Simulation summary

formula & space group & method & remark & result \\
\hline
Re(0001)/TaN-terminated ε-TaN-type TaN(0001) & - & r2SCAN+rVV10 & - & work of separation 3.50 J/m²; adhesion work (no more than twice the surface energy of the metal) 3.50 J/m²; contact angle (CA) 84.7 °; equilibrium interface separation d$_{eq}$ 1.93 Å \\
tetragonal SnO$_2$(101)/orthorhombic Te$_2$SO$_7$(110) stack & - & r2SCAN+rVV10 & - & work of separation 1.06 J/m²; d$_{min}$ (film–substrate) 1.99 Å; potential step due to the interface dipole -0.515 eV \\
cubic MgS(100)/chalcopyrite CuBS$_2$(101) stack & - & r2SCAN+rVV10 & - & work of separation 0.628 J/m²; d$_{min}$ (film–substrate) 2.27 Å; potential step due to the interface dipole -1.06 eV \\
hexagonal WSe$_2$(0001)/cubic RbBr(100) stack & - & r2SCAN+rVV10 & - & work of separation 0.223 J/m²; d$_{min}$ (film–substrate) 3.61 Å; potential step due to the interface dipole 0.215 eV \\
a-ZrO$_2$–PtW interface & - & DFT-r2SCAN & a learned potential made the glass & work function of the separated electrode 4.69 eV; unrelaxed work of separation 2.42 J/m² \\
orthorhombic HfWB$_3$ & Cmcm & DFT-r2SCAN & - & bulk modulus B 298 GPa \\
cubic RbBr(100)/cubic CaO(100) stack & - & r2SCAN+rVV10 & - & work of separation 0.255 J/m²; d$_{min}$ (film–substrate) 3.25 Å; potential step due to the interface dipole -0.597 eV \\
tetragonal ordered NaMg$_{1.2}$Zn$_{0.8}$AlS$_4$ & I$\bar{4}$ & DFT-r2SCAN & - & bulk modulus B 56 GPa \\
cubic FeCo$_3$Si$_8$ & Pm$\bar{3}$m & DFT-r2SCAN & - & ΔE$_f$ -0.32 eV per atom \\
tetragonal V$_2$W$_2$Ru & I4/mmm & DFT-r2SCAN & - & ΔE$_f$ -0.19 eV per atom \\
1L-HfSSe/1L-MoSeTe & - & r2SCAN+rVV10 with HSE06 band edges & unreliable, as it has next to no gap; this method failed a lab check: barrier for holes & valence band discontinuity ΔE$_v$ (positive if higher in the bottom layer) 1.10 eV \\
HfGe2 on Si(110) & - & r2SCAN with HSE06 band edges & - & electron barrier height 0.441 eV; hole barrier height 0.678 eV \\